HSE06 run on Ca4Au5Si3 in Cm, neutral Ca vacancy (next to 7 Au, 4 Ca and 5 Si), 36-atom cell (remark: doubtful: the average over energy may be far from the value at the Fermi level itself, and can even change the other way) finished: electronic DOS in a window of about ±0.4 eV centered on the Fermi energy = 0.266 states/eV per atom
r2SCAN run on Ta2MnCo in P4/mmm, neutral Mn vacancy, 32-atom cell finished: mean outward displacement of first-shell atoms from the defect site = -0.048 Å, displacement d_max of the most displaced host atom = 0.048 Å
PBEsol run on InAl4As3Sb2(010) surface in Imm2, 8.4 Å thick finished: conduction band minimum below the vacuum level = 4.23 eV
r2SCAN run on ZrTi2Fe3 in P4/mmm finished: electronic DOS in a window of about ±0.4 eV centered on the Fermi energy = 0.399 states/eV per atom
r2SCAN+D3(BJ) run on Hf3Se2Te4 in P3m1, neutral missing selenium atom (site 1 of 2), 36-atom simulation cell (remark: doubtful) finished: electronic DOS in a window of about ±0.4 eV centered on the Fermi energy = 0.271 states/eV per atom
r2SCAN run on Ta3NbP4 in Imm2, (100) surface, 4.9 Å film finished: calculated VBM–CBM gap = 0.00 eV
LDA run on TiSn3S8 in P2/m, sheet, 1 layer finished: direction-averaged hole mass m_h (harmonic mean) = 0.290 mₑ
r2SCAN run on HfNbIn(110) surface in I4mm, 17.5 Å thick finished: average distance from each atom to its closest neighbor = 2.911 Å, slab thickness d between the centres of the outermost atoms = 15.80 Å, shortest interatomic distance = 2.820 Å
PBEsol run on Sr2Mg2Ag3AuZn2 in C2 finished: electronic DOS in a window of about ±0.4 eV centered on the Fermi energy = 0.489 states/eV per atom, energy of mixing ΔE_mix (reference states: SrMgAg2Zn and SrMgAu2Zn, both in space group Imm2) = -12.17 meV per atom
PBEsol run on Cs2SnHg2Te4 in P-1, neutral Hg-on-Sn antisite, 36-atom cell, from the pure elements finished: formation enthalpy = 0.69 eV
EV93 run on Al2GeS in I-42d, (110) surface, 7.9 Å film finished: ionization energy = 4.64 eV
MACE-MPA-0 (machine-learned potential) run on ZrCoZnIn in F-43m, neutral indium antisite on the zinc site, 32-atom supercell, referenced to the pure elements finished: formation enthalpy = 1.03 eV